Calculated properties

A Si dangling bond (backed by two Si and one Ge, a centre of the Pb family) near the interface of SiO2 on Si0.5Ge0.5(001) strained to Si (0.9 Å into the Si0.5Ge0.5 from interface 1, total charge 0, reaction: Si• + HF → Si-F + H) was studied in r2SCAN+rVV10 (remark: one path at one site in one model; the released atom ends up bonded, not free; an end point may not be fully relaxed; the path dips below its end; not checked against measurements), where its final-state energy, E_FS, with the bare neutral dangling bond and HF in the gas phase as the energy zero equals -0.52 eV.

Within RPBE, a threefold-coordinated Ga atom with one dangling bond and three N neighbours, near the interface between SiO2 and the polar faces of Al0.25Ga0.75N (0.6 Å into the Al0.25Ga0.75N from interface 1, the metal face, (0001), of Al0.25Ga0.75N against SiO2, total charge 0, reaction: among the atoms of Ga• + HF, a step that breaks F-H and forms Al-F and O-H) (remark: one path at one site in one model; an end point may not be fully relaxed; the path dips below its end; not checked against measurements) is found to have a final-state energy, E_FS, with the bare neutral dangling bond and HF in the gas phase as the energy zero of -1.00 eV.